Task: estimate the optB88-vdW//PBE0-D3(BJ) result for the gas-phase reaction cyclo[C(CH2CH3)(SiCl3)CHCHCHCH] → cyclo[C(SiCl3)CHCHCHCH] + C2H5.
Answer: reaction enthalpy at 298 K 278.3 kJ mol⁻¹

Task: estimate the ωB97M-V//ωB97X-D3(BJ) result for the gas-phase reaction HfCpCl3 + cyclo[NHSiH2NHSiH2] → Hf(cyclo[NSiH2NHSiH2])Cl3 + CpH (second reactant: a molecular model of a silazane ring of two Si; surface modeled: silicon nitride) (remark: not checked against measurements; a structure keeps a stray imaginary mode).
Answer: enthalpy of reaction at 298 K 67.2 kJ mol⁻¹, reaction Gibbs energy Δ<sub>r</sub>G at 100 °C and 1 bar 62.8 kJ mol⁻¹, reaction Gibbs energy Δ<sub>r</sub>G at 200 °C and 1 bar 62.4 kJ mol⁻¹, reaction Gibbs energy Δ<sub>r</sub>G at 300 °C and 1 bar 62.3 kJ mol⁻¹ and reaction Gibbs energy Δ<sub>r</sub>G at 400 °C and 1 bar 62.3 kJ mol⁻¹

Q: What does rev-vdW-DF2//PBE0-D3(BJ) give for the gas-phase reaction Ir(acac)(CO)2 → Ir(acac)(CO) + CO (acac: acetylacetonate) (remark: not checked against measurements)?
A: The reaction enthalpy at 298 K is 294.5 kJ mol⁻¹.

Task: estimate the RPBE//PBE0-D3(BJ) result for the gas-phase reaction W((CH3)3CN)2(N(CH3)2)2 → W((CH3)3CN)(N(CH3)2)2 + (CH3)3CN (remark: not checked against measurements; a species has a lower, rearranged form).
Answer: reaction enthalpy at 298 K 471.0 kJ mol⁻¹

Q: What does PW6B95-D3(BJ)//ωB97X-D3(BJ) give for the homogeneous gas-phase silylation step Rh(CH<sub>2</sub>CHCH<sub>2</sub>)(CO)<sub>2</sub> + SiH<sub>4</sub> → Rh(SiH<sub>3</sub>)(CO)<sub>2</sub> + CH<sub>3</sub>CHCH<sub>2</sub> (remark: not checked against measurements)?
A: The enthalpy of reaction at 298 K is 51.1 kJ mol⁻¹.

Q: What does ωB97M-V//PBE0-D3(BJ) give for the gas-phase reaction AsH2(OSiMe3) → AsH + SiMe3(OH) (remark: not checked against measurements)?
A: The reaction enthalpy at 298 K is 131.3 kJ mol⁻¹, the Gibbs free energy change of the reaction at 298 K and 1 bar is 87 kJ mol⁻¹, the Gibbs free energy change of the reaction at 500 K and 1 bar is 56 kJ mol⁻¹ and the Gibbs free energy change of the reaction at 700 K and 1 bar is 24 kJ mol⁻¹.

Q: What does r2SCAN-D4//PBE0-D3(BJ) give for the gas-phase reaction SiH3Me + H2O → SiH3(OH) + CH4?
A: The reaction enthalpy at 298 K is -87.0 kJ mol⁻¹.

Q: What does CCSD(T)//PBE0-D3(BJ) give for the gas-phase reaction RuCp(allyl)(CO) + NH3 → Ru(allyl)(NH2)(CO) + CpH (remark: not checked against measurements)?
A: The reaction enthalpy at 298 K is 232.3 kJ mol⁻¹.

Q: What does RPBE//PBE0-D3(BJ) give for the gas-phase reaction Ru(CH2CHCHCH2)(PhEt) → Ru(PhEt) + CH2CHCHCH2 (PhEt: ethylbenzene) (remark: not checked against measurements)?
A: The reaction enthalpy at 298 K is 294.2 kJ mol⁻¹.

Q: What does ωB97M(2)//PBE0-D3(BJ) give for the gas-phase reaction ZrBr4 + H2S → ZrBr3(SH) + HBr (remark: not checked against measurements)?
A: The reaction enthalpy at 298 K is 67.5 kJ mol⁻¹.

Task: estimate the ωB97M(2)//PBE0-D3(BJ) result for the gas-phase reaction AlH2(CH3) → AlH + CH4 (remark: not checked against measurements).
Answer: reaction enthalpy at 298 K 107.8 kJ mol⁻¹

Q: What does ωB97M(2)//PBE0-D3(BJ) give for the gas-phase reaction Ru(C6H6)(tmm) → Ru(C6H6) + tmm (tmm: trimethylenemethane) (remark: not checked against measurements; far from the other functionals; a species has a lower, rearranged form)?
A: The reaction enthalpy at 298 K is 547.7 kJ mol⁻¹.